We ran r2SCAN+rVV10 on MoF<sub>6</sub>/(2×1)-O/W(110) with half a monolayer of threefold-site O (coverage 0.88 × 10¹⁴ cm⁻², molecular state) (remark: at best metastable, as a reacted form is lower in r2SCAN+rVV10) and found that its d<sub>min</sub>(F_ads-W_surf) is 2.13 Å and its largest change in Mo-F bond length on adsorption is 0.255 Å.
We ran vdW-DF2 on the HF adsorbate on a bare (001)-oriented slab of β-Mo<sub>2</sub>N-structured tetragonal W<sub>2</sub>N (coverage 0.68 × 10¹⁴ cm⁻², molecular state) (remark: the surface is metastable, as it has a lower form; at best metastable, as a reacted form is lower in r2SCAN+rVV10) and found that its d<sub>min</sub>(F_ads-W_surf) is 2.44 Å.
When MoF<sub>6</sub> adsorbate on a bare m-WO<sub>3</sub>(001) slab (coverage 0.92 × 10¹⁴ cm⁻², molecular state) is calculated with r2SCAN+rVV10, the d<sub>min</sub>(F_ads-W_surf) is 2.40 Å and the largest change in Mo-F bond length on adsorption is 0.061 Å.